DFT results

With r2SCAN+rVV10, we obtain for a (001)-oriented surface of monoclinic cobalt platinum nickel silicide CoPtNi2Si4 (No. 11) (7.7 Å thick film) a work function of 5.2 eV.
Calculations on a (0001)-oriented surface of rhombohedral nickel oxide Ni2O3 (No. 167) (8.8 Å thick film) with DFT-LDA yield a work function of 5.7 eV.
With r2SCAN meta-GGA, we obtain for a sheet of ordered W0.5Mo0.5Te2 a work function of 4.5 eV.
Calculations on a (100)-oriented surface of monoclinic ordered Sc0.8Al0.2N (No. 12) (9.1 Å thick film) with DFT-LDA yield a work function of 3.6 eV.
With DFT (PBE), we obtain for a (100)-oriented surface of orthorhombic palladium nickel germanide PdNiGe2 (No. 31) (3.6 Å thick film) a work function of 4.8 eV.
With DFT (PBE), we obtain for the (10-10) surface of WMo2 (P-3m1) (3.8 Å film) a work function of 4.1 eV.
With DFT (PBE), we obtain for a (110)-oriented surface of orthorhombic HfTiGe2Si2 (No. 22) (6.6 Å thick film) a work function of 4.6 eV.
Calculations on the (001) surface of TiSe (Pnma) (9.3 Å film) with DFT (PBE) yield a work function of 4.0 eV.
With DFT-LDA, we obtain for a (010)-oriented surface of monoclinic Pt3S2Se4 (No. 12) (5.6 Å thick film) a work function of 5.6 eV.
With optB88-vdW, we obtain for a (10-11)-oriented surface of hexagonal close-packed Rh (8.3 Å thick film) a work function of 5.1 eV. Measurements on Rh (phase not stated) find a work function of 4.8 eV (polycrystal, from Richardson plot, thermionic emission).
With r2SCAN+D3(BJ), we obtain for a sheet of rhombohedral Ti2Te2P (No. 166) (2 ML) a work function of 5.0 eV.
Calculations on P substituting for Se in a sheet of MoSe2 (12.5% P) with DFT (PBEsol) yield a work function of 5.4 eV.
Calculations on Sn substituting for Bi in a sheet of BiSbTe3 (1 in 4) with DFT (PBE) yield a work function of 5.0 eV.
Calculations on a (010)-oriented surface of monoclinic GeC5Si2 (No. 8) (4.5 Å thick film) with r2SCAN meta-GGA yield a work function of 5.3 eV.
With r2SCAN meta-GGA, we obtain for a (001)-oriented surface of monoclinic Nb-W compound Nb2W5 (No. 12) (5.2 Å thick film) a work function of 4.0 eV.
With r2SCAN meta-GGA, we obtain for a (010)-oriented surface of orthorhombic ordered Hf0.5Ti0.5Si2 (No. 38) (7.2 Å thick film) a work function of 4.6 eV.
Calculations on a (11-20)-oriented surface of rhombohedral Co-Ag compound CoAg (No. 166) (6.8 Å thick film) with DFT (PBE) yield a work function of 4.3 eV.
With LAK, we obtain for the (110) surface of half-Heusler ScAuSn (F-43m) (11.3 Å film) a work function of 4.2 eV.
With DFT (PBEsol), we obtain for the (100) surface of CeCu2Ge2 (I4/mmm) (8.2 Å film) a work function of 4.0 eV.
Calculations on the (001) surface of BaNi2As2 (C2/m) (11.7 Å film) with DFT (PBE) yield a work function of 4.2 eV.
With r2SCAN meta-GGA, we obtain for a (10-10) film of titanium sulfide TiS (~8 Å thick, outermost S replaced by O) a work function of 2.5 eV.
Calculations on a (001)-oriented surface of titanium nitride TiN (8.4 Å thick film) with r2SCAN meta-GGA yield a work function of 2.6 eV. Measurements on TiN (Fm-3m) find a work function of 4.7 eV.
Calculations on a (010)-oriented surface of orthorhombic ordered W0.8Mo0.2 (No. 69) (6.7 Å thick film) with DFT (PBE) yield a work function of 4.8 eV.
Calculations on a (11-20) film of molybdenum carbide MoC (~7 Å thick, outermost C replaced by Si) with DFT (PBE) yield a work function of 4.7 eV.